[HSE06 hybrid DFT] MgCdHfTe4 in I-4: calculated band-gap energy = 2.00 eV